First-principles data

Calculations on the (010) surface plane of orthorhombic MnFe2Co in No. 44 (8.1 Å film) with DFT-r2SCAN yield an electron work function of 4.77 eV. With HSE06@PBE, we obtain for the (001) surface plane of orthorhombic AgTaS3 in No. 62 (18.4 Å film) a calculated direct band gap of 1.421 eV. With DFT-PBEsol, we obtain for rhombohedral Li4CaMgSi2 in No. 160 an electronic DOS in a window of about ±0.2 eV centered on the Fermi energy of 0.158 states/eV per atom, a GH of 17.57 GPa, an E_VRH of 43.42 GPa, an elastic modulus C11 of 88.16 GPa, an elastic modulus C12 of 13.86 GPa and an elastic modulus C13 of 25.20 GPa. With DFT-PBE, we obtain for a sheet of BAs in P63/mmc (3 layers) (remark: doubtful: the gap is so narrow that the bands may be crossed or inverted) a calculated direct band gap of 0.049 eV. As measured, bulk BAs (F-43m) has a smallest direct gap of 4.12 eV (298 K, ellipsometry). With DFT-r2SCAN, we obtain for Pd2Pt4Ge3 in Amm2 a Pd–neighbour distance averaged over the 10 closest atoms of 2.814 Å. Calculations on a neutral phosphorus vacancy defect (v_P) (site 3 of 4) in rhombohedral B2Al3P4As in No. 160 (40-atom cell) with DFT-r2SCAN yield a calculated energy separation between the highest filled and lowest empty states of 0.000 eV. Calculations on tin on the niobium site (Sn_Nb) in rhombohedral ordered LiTa0.5Nb0.5O3 in No. 146 (1 in 4) with DFT-PBEsol yield a calculated largest Eg near the Fermi energy of 3.838 eV and a calculated energy separation between the highest filled and lowest empty states of 0.000 eV. With DFT-PBEsol, we obtain for titanium on the scandium site (Ti_Sc) in rhombohedral ScGaO3 in No. 161 (1 in 8) a cell spin magnetic moment of 0.925 μB and a maximum spin magnetic moment on a single atom of 0.761 μB. With DFT-PBEsol, we obtain for nickel on the cobalt site (Ni_Co) in orthorhombic Fe3Co in No. 51 (12.5% Ni) a spin polarization around the Fermi energy of -9.18 %, a cell spin magnetic moment of 71.47 μB and a maximum spin magnetic moment on a single atom of 2.625 μB. Calculations on tin on the indium site (Sn_In) in rhombohedral ordered Al0.75In0.25 in No. 166 (under -1.5% of biaxial strain in the (111) plane, 11.1% Sn) with DFT (LDA) yield an electronic DOS in a window of about ±0.4 eV centered on the Fermi energy of 0.433 states/eV per atom. Calculations on the (11-20) surface plane of alpha-GeTe (10.5 Å film) with DFT-PBE yield an E_surf of 0.29 J/m2. With DFT-r2SCAN, we obtain for the (001) surface plane of orthorhombic MoCr2Ge6 in No. 21 (20.0 Å film) (remark: doubtful) a calculated band gap Eg of 0.00 eV. Calculations on cadmium on the scandium site (Cd_Sc) in tetragonal CuScSe2 in No. 122 (12.5% Cd) with DFT (LDA) (remark: doubtful) yield a cell spin magnetic moment of 0.007 μB and a maximum spin magnetic moment on a single atom of 0.001 μB. With vdW-DF-cx, we obtain for manganese on the ruthenium site (Mn_Ru) (next to 1 Ge, 6 Ru and 6 Si) in rhombohedral ordered RuGe0.25Si0.75 in No. 146 (12.5% Mn) (remark: doubtful: the moment doesn't fit the electron count, so bands are partly filled on this k-mesh) a cell spin magnetic moment of 3.33 μB and a maximum spin magnetic moment on a single atom of 2.816 μB. Calculations on neutral hydrogen at an interstitial site (H_i) in orthorhombic RuB2 (24-atom cell, B-rich) with DFT-r2SCAN yield a defect formation enthalpy ΔHf of 1.65 eV. Calculations on the (100) surface of ZrO2 in Pca21 (8.0 Å film) with SevenNet-0 (machine-learned potential) yield an E_surf of 1.00 J/m2. In experiments on ZrO2 (amorphous), the mean surface energy is 0.7 J/m² (surface enthalpy, derived from experimental data).